First-principles data

At the ωB97M-V/SMD//B3LYP-D4 with 12 explicit outer waters plus a DLPNO-CCSD(T) correction found without them level, the complex formation equilibrium [Sc(H2O)7]³⁺ + C6H4O2²⁻ ⇄ [Sc(C6H4O2)(H2O)4]⁺ + 3 H2O in aqueous medium (ligand, in any protonation state: catecholate) (remark: the same calculation in ωB97M-V/SMD missed its lab check; the method's mean absolute error on like measurements is 2.3 log units) shows a log₁₀ K_bind (25 °C) of 21.9.